DFT results

According to r2SCAN on HSE06 geometries, a vacancy of O next to a vacancy of Ti in rutile TiO2 (space group P42/mnm) (charge -1, spin 1/2, about C1 symmetry, nucleus: Ti with 6 O at 1.88 to 2.01 Å, 2.01 Å from the atom with the most spin) (remark: this charge is never the stable one) has a quadrupole coupling eQVzz/h of ⁴⁷Ti of 17.5 MHz and a net spin on the atom (in its Voronoi cell) of -0.032 electrons.